First-principles data

the gas-phase reaction Hf(CH2tBu)Cl3 → HfCl3 + CH2tBu was studied in r²SCAN-D4//PBE0-D3(BJ) (remark: not checked against measurements), where its bond dissociation enthalpy at 298 K equals 289.3 kJ/mol.
a two-atom system of uncharged Sc and Bi in free space (lowest unrestricted SCF solution located) was studied in scalar-relativistic r²SCAN, where its net number of unpaired spins (0.7 Å apart) equals 2, its net number of unpaired spins (0.8 Å apart) equals 2, its net number of unpaired spins (0.9 Å apart) equals 2, its net number of unpaired spins (1 Å apart) equals 2, its net number of unpaired spins (1.1 Å apart) equals 2 and its net number of unpaired spins (1.2 Å apart) equals 2.
Within one-shot HSE06 on r²SCAN+rVV10 orbitals and geometries, a freestanding (111) membrane of 5 cation layers taken from the rhombohedral R3 polymorph of HfO2 (indexed on a 5.1 × 5.1 × 5.1 Å cell, in-plane lattice relaxed, with areas as cut, bare, faces named by its polarization as cut) (remark: not checked against measurements; the film left that phase as it relaxed, and what it became depends on the search) is found to have an excess energy per surface area (mean of both faces, relative to the crystal) of 0.851 J/m² and an energy relative to the bulk monoclinic (P21/c) phase of 444.9 meV per cation.
Within DFT-r2SCAN, wurtzite AlN with 33.3% Lu on the cation sublattice ((0001) film, +3% biaxial strain, one Al32Lu16N48 SQS, single-domain) (remark: the same calculation in r2SCAN+rVV10 missed its lab check) is found to have a piezoelectric constant d33,f of a clamped film (along its normal) of 15.43 pm/V.
The Mg-vacancy pair (Mg_Si–v_O) in α-quartz silicon dioxide (charge 0, atom: O with 3 Si at 1.77 to 1.82 Å, 1.8 Å from the defect) was studied in r²SCAN ΔSCF (remark: such values missed their lab check), where its final-state (screening) part of the O 1s shift (relative to the perfect crystal) equals -0.41 eV.
Within scalar-relativistic ωB97M-V, a two-atom system of uncharged P and Sr in free space (classical trajectories on the repulsive branch of the lowest potential curve found, at the stated c.m. energy) (remark: not checked against measurements) is found to have a momentum-transfer cross section (at 100 eV) of 4.03 Å², a momentum-transfer cross section (at 300 eV) of 2.35 Å², a momentum-transfer cross section (at 1000 eV) of 1.11 Å² and a momentum-transfer cross section (at 3000 eV) of 0.521 Å².
Within DFT-PBEsol, a single Ir adatom on bare bixbyite In2O3(111) (with any surface reaction taken into account) (remark: the same calculation in r2SCAN+rVV10 missed its lab check; it reacts with the surface, and a lower structure may well be missing) is found to have a binding energy against the free atom (positive if bound) of 5.43 eV.
Within DFT-r2SCAN, Si at the coincidence interface of Cu(111) with Ta-terminated WC-type TaN(0001) (one solute atom per 0.66 nm², matched at 4:3 surface cells, rotated by 30°, TaN strained by -0.6% and -0.6%) (remark: not checked against measurements; an idealized interface, with no sites tried inside the TaN) is found to have a segregation energy from a substitutional site in bulk Cu (negative if bound) (most stable site) of -0.58 eV.